Simulation summary

| formula | symmetry | theory | shear modulus [GPa] | Young's modulus [GPa] |
|---|---|---|---|---|
| barium manganese iron oxide (BaMnFe$_4$O$_8$) | #162 | r2SCAN+U | 45 | 120 |
| MnBe intermetallic | #221 | DFT-r2SCAN | 109 | 261 |
| nickel monosulfide | #194 | DFT-r2SCAN | 60 | 152 |
| Th3OsH4O4 | P4/mmm | r2SCAN+rVV10 | 60 | 162 |